compound & case & method & remark & transition-state C–Si bond length for the bond being broken [Å] & abs(ν$_{imag}$) at the TS, rigid slab [cm⁻¹] & q$_{Bader}$(ads) at the TS [e] & E$_{ZPE}$(TS) − E$_{ZPE}$(IS) [eV] \\
\hline
reaction SiH$_3$CH$_3$* → CH$_3$* + SiH$_3$* on Si-terminated TaSi$_2$(10-12) whose surface already holds 7.9 CH$_3$O per nm² & cell cross-section 1.53 nm^2 & rev-vdW-DF2 & the layer has a lower arrangement that the search missed; the barrier may be too high, as the path starts above the reactants' lowest state; the surface itself rearranges; counts from the reactant's rearranged layer; the top may be too high, as its layer is in a higher form than the reactant's; the search may have missed a lower arrangement of the layer; may include a further rebuilding of the surface & 2.15 & 499 & -0.21 & -0.03 \\
reaction cyclo[C(CH3)(Si)CHCHCHCH]* → (MeCp)* + Si* on Si-terminated HfSi(210) (axes b < c < a) & - & rev-vdW-DF2 & the barrier may be too low, as DFT didn't follow the whole path & 2.44 & 37 & -0.53 & -0.03 \\
the reaction SiH3CH3* → CH3* + SiH3* on Si-terminated IrSi(011) (axes b < a < c) precovered with 5.1 F per nm² & 1.57 nm² cell & rev-vdW-DF2 & the barrier may be too high, as the path starts above the reactants' lowest state; the surface itself rearranges; the layer rearranges into a higher form than its reference, and a lower one may exist & 2.75 & 97 & 0.33 & -0.06 \\